According to PBEsol, intermetallic CoCu3 (#166) (cell parameters taken from CoPt3) has a calculated band-gap energy of 0.00 eV.
According to G0W0+BSE, MgLa2GeO6 (R-3) (remark: doubtful) has a binding energy E_bind of the lowest momentum-direct exciton of 0.583 eV, a first bright exciton energy EX of 6.426 eV and a refractive index at 589 nm including excitonic effects of 2.064.
According to PBEsol, BeCu2S3SeSn (#1) has an electron band mass of 0.12 m₀.
At the HSE06 level, InBP2 (Pmc21) (on the lattice of GaBP2) shows a calculated band-gap energy of 0.51 eV.